DFT results

- hexagonal nickel(II) selenide(0001) surface (#176), 7.5 Å film: r2SCAN+rVV10 density of states within about 0.2 eV of the Fermi level 0.756 states/eV per atom
- orthorhombic PdHfSb(010) surface (#62), 4.4 Å film: MS-PBEl density of states within about 0.2 eV of the Fermi level 0.769 states/eV per atom